Simulation summary

Within DFT-PBE, the (0001) facet of layered hexagonal aluminium nitride (t_film = 10.5 Å) is found to have a γ_surf of 0.8 J/m².
The (0001) facet of Cd1 In3 (P63/mmc) (t_film = 8.1 Å) was studied in DFT-PBE, where its γ_surf equals 0.3 J/m².
The (100) facet of Co1 Ge1 Ir1 Si1 (P21) (t_film = 13.9 Å) was studied in DFT-PBEsol (remark: doubtful: it includes the strain energy of another functional's geometry), where its γ_surf equals 1.9 J/m².
Within PBE+U, the (010) facet of Cl4 Mn1 Na2 (Pbam) (t_film = 12.0 Å) (remark: doubtful: it includes the strain energy of another functional's geometry) is found to have a γ_surf of 0.2 J/m².
The (11-20) facet of rhombohedral perovskite lanthanum aluminum oxide (t_film = 10.7 Å) was studied in PET-OMat-S (machine-learned potential), where its γ_surf equals 1.2 J/m².
The (010) facet of Al3 As1 Sb2 (Imm2) (t_film = 19.1 Å) was studied in PBE+D3(BJ) (remark: doubtful: it includes the strain energy of another functional's geometry), where its γ_surf equals 0.8 J/m².
The (10-10) facet of C1 Hf1 N2 Zr2 (P-3m1) (t_film = 5.6 Å) was studied in PET-OMat-S (machine-learned potential), where its γ_surf equals 2.5 J/m².
The (001) facet of C11b tungsten silicide (t_film = 15.6 Å) was studied in PET-OMat-S (machine-learned potential), where its γ_surf equals 2.3 J/m².